Calculated properties

Compound & Symmetry & Functional & Magnetic moment [μ_B/atom] \\
\hline
rhombohedral TiF3 & R-3c & optB88-vdW & 0.25 \\
BaGd2ZnO5 & Pnma & BLYP & 0.00 \\